Calculated properties

When the band of the bend of OH bonded to Si (the 2nd highest in wavenumber of 3 such; one mode per cell) at the reacting site after the step O-H* + Si(nPr)(OMe)3 → O-Si(OMe)3* + C3H8 on α-cristobalite SiO2(101) with a single-silanol density of 4.9 nm⁻² (1.6 nm² cell) is calculated with r2SCAN+rVV10 (remark: the product may have lower forms), the proportion of the band due to the named motion is 77 %.
When the band of the scissor of CH2 bonded to C and Ir (one mode per cell) at the reacting site before the step ZnEt* → Zn* + Et* (earlier: ZnEt2 dissociates at its bond to Et) on clean Ir(111) (1.0 nm² cell) is calculated with r2SCAN+rVV10 (remark: noisy force constants), the proportion of the band due to the named motion is 71 %.
We ran r2SCAN+rVV10 on the band of the bend of OH bonded to two Al (the 4th highest in wavenumber of 4 such; one mode per cell) at the reacting site after the step O-H* + MoOCl4 → O-MoOCl3* + HCl on hydroxylated α-Al2O3(0001) (15.3 bridging OH/nm²) (1.4 nm² cell) (remark: the product may have lower forms; less sure, as it couples to atoms that were held) and found that its proportion of the band due to the named motion is 69 %.
We ran r2SCAN+rVV10 on the band of the wag of SiH2 bonded to N and O (one mode per cell) at the reacting site before the step O-H* + O-SiH2(NHtBu)* → (O)2SiH2* + tBuNH2 (earlier: SiH2(NHtBu)2 binds at O-H and loses NHtBu as tBuNH2) on a-InGaZnO4 surface at a coverage of 6.9 OH/nm² (1.2 nm² cell) (remark: one small patch, and a learned potential made the glass) and found that its proportion of the band due to the named motion is 77 %.
We ran r2SCAN+rVV10 on the band of the torsion of OH bonded to Hf (mixed with the Hf-O stretch of OH bonded to Hf; motion of the slab's own bonds; 3 modes per cell) at the reacting site before the step O-H* + HfI4 → O-HfI3* + HI on HfO2(-111) (monoclinic, hydroxylated, terminal OH 2.3/nm², bridging OH 2.3/nm²) (1.3 nm² cell) (remark: less sure, as it couples to atoms that were held) and found that its proportion of the band due to the named motion is 48 %.
We ran r2SCAN+rVV10 on the band of the rock of NH2 bonded to Al (6 modes per cell) at the reacting site before the step N-H* + HfCl4 → N-HfCl3* + HCl on NH2/H-terminated AlN(10-10) (one NH2 on each surface Al, one H on each surface N) (0.9 nm² cell) and found that its proportion of the band due to the named motion is 67 %.
We ran r2SCAN+rVV10 on the band of the bend of OH bonded to Si (mixed with the antisymmetric Si-N stretch of NH bonded to two Si; the 2nd highest in wavenumber of 3 such; one mode per cell) on amorphous Si2N2O at surface coverages of 1.7 nm⁻² for NH2, 3.4 nm⁻² for OH and 3.4 nm⁻² for NH (1.2 nm² cell) (remark: one small patch, and a learned potential made the glass) and found that its proportion of the band due to the named motion is 47 %.